First-principles data

| compound | system | theory | remark | activation energy of non-dissociative desorption at 250 °C (Arrhenius) [eV] | log10 of the molecular desorption rate constant in s⁻¹ at 150 °C | log10 of the molecular desorption rate constant in s⁻¹ at 250 °C | log10 of the molecular desorption rate constant in s⁻¹ at 350 °C | log10 of the molecular desorption rate constant in s⁻¹ at 450 °C |
|---|---|---|---|---|---|---|---|---|
| a-HfO₂ with an OH site density of 6.7 sites/nm² | tetraisopropoxohafnium adsorbed, 2.39 nm² periodic slab model | transition-state theory on HSE06-D3(BJ)//r²SCAN+rVV10 | not checked against measurements; one patch of a glass that a learned potential made | 3.44 | -17.6 | -9.7 | -4.4 | -0.6 |